Within PBEsol, NaFeO6Cl in No. 149 is found to have a formation energy of -0.56 eV/atom.